| Compound | Space group | Case | Functional | Remark | Result |
|---|---|---|---|---|---|
| GaAl3P4 | P-43m | Br on P's site, an ordered alloy | r2SCAN | - | number of unpaired electrons in the +2 charge state 0.0; number of unpaired electrons in the +1 charge state 1; number of unpaired electrons in the 0 charge state 0.0 |
| 3C-SiC | F$\bar{4}$3m | point defect Pt$_{Si}$, 3C polytype, charge 0, spin 1, about Cs symmetry, nucleus: C with 3 Si at 1.85 to 1.89 Å and 1 Pt at 2.04 Å, 2.04 Å from the atom with the most spin | HSE06 | the ground state is unsure | smallest-magnitude principal component of the carbon-13 HFC tensor -1.59 MHz; principal ¹³C hyperfine coupling constant of intermediate magnitude 3.27 MHz; largest-magnitude principal value of the ¹³C hyperfine tensor 21.4 MHz; core-polarization correction to the ¹³C Fermi-contact hyperfine coupling -9.13 MHz |
| TiN(111)/o-Hf$_{0.5}$Zr$_{0.5}$O$_{2}$/TiN(111) heterostructure with extra O at an areal density of 5.6 nm⁻² | - | O atom (bonded to 2 Zr at 2.14 to 2.18 Å and 2 Hf at 2.18 to 2.19 Å; 2.8 Å from the defect's centre; 4.3 Å into the orthorhombic Hf0.5Zr0.5O2 from the electrode's outer plane that the polarization points towards) at an O vacancy (1.5 Å outside the electrode's outer plane that the polarization points towards) in a stack | r²SCAN ΔSCF | atoms' shifts narrowly missed their lab check; one small model of the interface; the oxide has a head-to-head domain wall; includes a wider rearrangement of the stack; atoms move off their sites; the shift's zero is unsure by a few tenths of an eV | O 1s CLS referenced to the mean line 3 to 5.5 Å from the electrode in the orthorhombic Hf$_{0.5}$Zr$_{0.5}$O$_{2}$ without the defect -0.08 eV |
| reaction [Hf(OH)$_{6}$]²⁻ + C$_{9}$H$_{7}$NO ⇌ [Hf(C$_{9}$H$_{6}$NO)(OH)$_{5}$]²⁻ + H$_{2}$O in aqueous solution | - | ligand, in any protonation state: 8-hydroxyquinolinate | ωB97M-V/C-PCM//B3LYP-D4 with no outer waters | not checked against measurements, and ωB97M-V/SMD's mean absolute error on binding constants is 9.3 log units | log K at 25 °C 2.5 |
| Si–N bond-breaking reaction of the SiCN model cluster Si(CH$_{3}$)$_{3}$-NHSiH$_{3}$ with HO$_{2}$⁻ (O–O bond retained) in water | - | 3 additional explicit H₂O, etchant at 1 mol L⁻¹, alternative pathway (associative) rather than the lowest found | r²SCAN-D4/SMD//B3LYP-D4 | this method missed its lab check; ωB97M-V's Si-N barriers are far below those from measured etch rates | maximum Gibbs energy rise from the reactants or any minimum to a later transition state at 25 °C 92.2 kJ mol⁻¹ |
| hexagonal GaN | - | Ca$_{Ga}$–Ca$_{Ga}$ center, charge -1, spin 1/2, about Cs symmetry, nucleus: Ga with 4 N at 1.94 to 1.96 Å, 3.36 Å from the atom with the most spin | PBEsol on HSE06 geometries | - | ⁶⁹Ga quadrupolar coupling constant C$_{Q}$ 3.67 MHz; spin density integrated over the atom's Voronoi cell -0.001 electrons |
| gold interstitial in amorphous Ru$_{72}$B$_{28}$ | - | relaxed from the largest voids, site-averaged | r2SCAN | a learned potential made the glass | electrons lost by Au at its resting site (Bader analysis) -0.39 e; Bader volume of Au at its equilibrium site 16.8 Å^3; Au magmom, relaxed site 0 Bohr magnetons; first-neighbour distance of the Au atom at its local energy minimum 2.35 Å |
| a-InGaO (In:Ga = 1:1) | - | In atom (bonded to 5 O at 2.10 to 2.30 Å), sample 5, generated by quenching, no defect introduced | HSE06 on r²SCAN geometries | such values missed their lab check, which had only other elements; a learned potential made the glass | nuclear quadrupole interaction constant C_Q(¹¹⁵In) 160 MHz |
| SiF3I adsorbed on Co/Si-terminated CoSi2(110) | - | - | rev-vdW-DF2 | this method missed its lab check on binding energies | ΔG of adsorption at 200 °C and a pressure of 10 Pa, harmonic adsorbate model 0.72 eV; ΔG of adsorption at 300 °C and a pressure of 10 Pa, harmonic adsorbate model 0.96 eV; ΔG of adsorption at 400 °C and a pressure of 10 Pa, harmonic adsorbate model 1.20 eV |
| α-cristobalite SiO$_{2}$(101) surface with 4.9 single silanol groups per nm² | - | band of the Si-O stretch of OH bonded to Si (the lower in wavenumber of 2 such; one mode per cell) at the reacting site after the step O-H* + Hf(MeCp)2Me(OMe) → O-Hf(MeCp)2(OMe)* + CH4, in-plane cell area of 1.6 nm² | r²SCAN+rVV10 | such values missed their lab check in r2SCAN+rVV10; the product may have lower forms | band position (harmonic approximation) 941 cm^-1; harmonic frequency ω of the deuterated analog (D for H) 938 cm^-1 |
| H-covered 3C-SiC(001)-2×1 | - | reaction Cl(g) + H* → HCl(g) (abstraction by a radical) at a surface Si atom, 1.52 nm² cell | rev-vdW-DF2//r²SCAN+rVV10 | not checked against measurements; an electron probably moves on adsorption; the surface has already gained unpaired spins | adsorption energy of the reactant before it reacts (negative values mean binding) -1.34 eV |
| H-Si(111) surface | - | reaction Cl(g) + H* → HCl(g) (abstraction by a radical) at a surface Si atom, in-plane supercell area of 1.15 nm² | r²SCAN+rVV10 | its k-points omit Γ, so the gap may be too wide | theoretical energy gap of the unreacted thin slab including surface states 1.26 eV |
| HfZrO4 | Pc | Rh on Hf's site, polar orthorhombic phase, Hf and Zr in alternate (001) planes, charge 0, spin 1/2, about C1 symmetry, nucleus: Zr with 7 O at 2.06 to 2.29 Å, 3.62 Å from the atom with the most spin | HSE06 | - | spin density integrated over the atom's Voronoi cell 0.006 electrons; s-orbital spin population in the atom's PAW sphere 0.002 electrons; p-projected spin magnetization within the atom's PAW sphere 0.001 electrons; integrated d spin density inside the atomic PAW sphere 0.004 electrons |
| interstitial N$_{2}$ molecule in a-InZnO with In:Zn = 5:1 | - | averaged over sites neighbouring voids | HSE06 (relaxed in HSE06) + transition-state theory with r²SCAN prefactors | a learned potential made the glass; not checked against measurements; a lower hop is often missed; one hop doesn't show how mobile it is | log10 of the per-second rate of N$_{2}$ relocation over the lowest barrier, 0 charge state, 100 °C -11.6; log10 of the per-second rate of N$_{2}$ relocation over the lowest barrier, 0 charge state, 250 °C -4.7; log10 of the per-second rate of N$_{2}$ relocation over the lowest barrier, 0 charge state, 400 °C -0.9 |
| monoclinic Ga$_{2}$O$_{3}$ | - | Hf$_{Ga}$–v$_{Ga}$ center, 4-fold O-coordinated Ga site (mean distance 1.84 Å) and 4-fold O-coordinated Ga site (mean distance 1.84 Å), total magnetic moment 2 μB for q = 0 and 1 μB for q = -1 | r2SCAN | it has rearranged away from the named sites; one charge is never the lowest (negative U); the host also self-traps holes; from an extrapolated curve; such barriers missed their lab check, and real ones can be far lower | E$_{b}$,p (classical, CC diagram, q = -1 before capture) 0.00 eV; Marcus barrier height for hole trapping at the defect with charge -1 0.00 eV |
| isolated Zn adatom at the B-type step (triangular microfacet) on Ti(0001) | - | - | r²SCAN+rVV10 | this method missed its lab check on barriers | hop barrier for an adatom attached at the step's foot, moving along the step 0.407 eV |